* BaTaNO2 [P4mm]: r2SCAN meta-GGA (remark: doubtful: two programs disagree under PBEsol) theoretical smallest valence-to-conduction band gap at the same k-point 1.845 eV
* ordered Nb₀.₇₅Ta₀.₂₅Mo [P4/mmm]: optB86b-vdW N(E) within ~0.2 eV of E_F 0.593 states/eV per atom
* KHg2InSe4 [I222]: DFT (PBEsol) mean atomic volume 30 A^3/atom
* ZrGeO4 [I41/a], +3% biaxial strain in the (001) plane: LAK theoretical smallest valence-to-conduction band gap at the same k-point 4.392 eV